YRu2B2C (I4/mmm): calculated and measured properties

### Band gap
| source | value | notes |
|---|---|---|
| lab | 0 eV | LuNi2B2C type, a metal, no gap |
| r2SCAN | 0.00 eV | calculated |
| PBE | 0.00 eV | calculated |